Relaxed structures from a DFT study of a free-standing 0.68 nm thick (112) film of NbAs (I41md); 6 atomic layers, unlike faces with the top one Nb-terminated, with 3.2 H atoms/nm² adsorbed in an ordered layer on the top face

They can include metastable forms, forms that only their symmetry keeps from distorting, and reference structures, such as a clean host or a free molecule. Many lattices were held, and may come from another functional.

A film (6 As, 1 H and 6 Nb atoms), relaxed in PBEsol:
13
Lattice="4.9062 0 0 0 6.3826 0 0 0 19.9" pbc="T T F"
As 3.539 2.186 7.482
As 2.224 5.372 7.497
Nb 1.067 1.269 7.999
Nb 4.688 4.458 8.018
As 1.047 3.115 9.768
As 4.718 6.309 9.758
Nb 3.496 2.217 10.175
Nb 2.274 5.412 10.186
As 2.303 0.844 12.163
As 3.439 4.038 12.232
Nb 4.759 -0.001 12.252
Nb 0.926 3.007 12.259
H 4.727 1.69 13.172

A film (6 As, 1 H and 6 Nb atoms), relaxed in PBEsol:
13
Lattice="4.9062 0 0 0 6.3826 0 0 0 19.9" pbc="T T F"
As 3.615 2.112 7.356
As 2.261 5.307 7.408
Nb 1.125 1.196 7.863
Nb 4.716 4.4 7.897
As 1.177 3.05 9.57
As 4.79 6.228 9.646
Nb 3.64 2.196 10.061
Nb 2.333 5.367 10.154
Nb 1.153 3.249 12.029
Nb 4.863 0.13 12.141
As 2.38 0.949 12.071
As 3.662 4.082 12.128
H 3.898 5.905 13.528

A film (6 As, 1 H and 6 Nb atoms), relaxed in PBEsol:
13
Lattice="4.9062 0 0 0 6.3826 0 0 0 19.9" pbc="T T F"
As 2.432 5.383 7.418
As 3.783 2.197 7.465
Nb 0.013 4.469 7.927
Nb 1.324 1.288 7.951
As 4.883 6.323 9.638
As 1.269 3.117 9.7
Nb 2.42 5.467 10.121
Nb 3.727 2.257 10.208
Nb 0.012 0.14 12.098
As 3.699 4.223 12.12
As 2.408 0.974 12.189
Nb 1.217 3.406 12.192
H 2.208 2.8 13.562

A film (6 As, 1 H and 6 Nb atoms), relaxed in PBEsol:
13
Lattice="4.9062 0 0 0 6.3826 0 0 0 19.9" pbc="T T F"
As 2.296 5.511 7.433
As 3.653 2.322 7.482
Nb 1.203 1.426 7.978
Nb 4.767 4.602 7.984
As 4.804 0.101 9.685
As 1.131 3.26 9.756
Nb 2.338 5.583 10.092
Nb 3.577 2.335 10.202
H 3.854 5.134 11.194
As 2.318 0.945 12.141
Nb 4.813 0 12.197
Nb 1.179 3.246 12.242
As 3.682 3.854 12.623

A film (6 As, 1 H and 6 Nb atoms), relaxed in PBEsol:
13
Lattice="4.9062 0 0 0 6.3826 0 0 0 19.9" pbc="T T F"
As 3.749 2.261 7.342
As 2.43 5.458 7.328
Nb 4.904 4.542 7.843
Nb 1.285 1.349 7.866
As 0.015 0.006 9.612
As 1.249 3.201 9.606
Nb 3.693 2.302 10.032
Nb 2.472 5.491 10.022
As 3.665 4.117 12.008
As 2.531 0.929 12.079
Nb 1.21 3.273 12.1
Nb 0.137 6.28 12.104
H 1.235 4.961 13.025

A film (6 As, 1 H and 6 Nb atoms), relaxed in r2SCAN:
13
Lattice="4.9062 0 0 0 6.3826 0 0 0 19.9" pbc="T T F"
As 3.775 2.273 7.298
As 2.414 5.468 7.278
Nb 0.006 4.548 7.82
Nb 1.295 1.358 7.858
As 0.018 0.01 9.612
As 1.246 3.21 9.609
Nb 3.689 2.301 10.019
Nb 2.478 5.494 10.009
As 3.66 4.111 12.011
As 2.543 0.926 12.118
Nb 1.204 3.267 12.121
Nb 0.147 6.27 12.122
H 1.194 4.936 13.093

A film (6 As, 1 H and 6 Nb atoms, net moment 3 μB), relaxed in r2SCAN:
13
Lattice="4.9062 0 0 0 6.3826 0 0 0 19.9" pbc="T T F"
As 3.829 2.227 7.264
As 2.368 5.417 7.261
Nb 4.843 4.549 7.84
Nb 1.354 1.347 7.85
As 0.03 0.041 9.63
As 1.258 3.232 9.614
Nb 3.695 2.322 10.018
Nb 2.493 5.513 10.018
As 2.536 0.939 12.111
Nb 1.213 3.255 12.11
As 3.662 4.1 12.062
Nb 0.111 6.293 12.122
H 1.183 4.936 13.067
